When a surface Co atom (bonded to H and 9 Co; 0.1 Å above the adsorbate-free surface's top heavy atom) beside intact adsorbed SiH(NMe2)3 on bare Co(0001) surface (coverage = 1.19/nm2) is calculated with r2SCAN ΔSCF on r2SCAN+rVV10 geometries (remark: its lab check passed, but had no case like this; its calibration, in a metal, may not carry over; at best metastable, as a reacted form is lower; about the mean of a spin-split line), the Co 2p3/2 BE (vs. EF, one-point calibration to experiment) is 778.30 eV.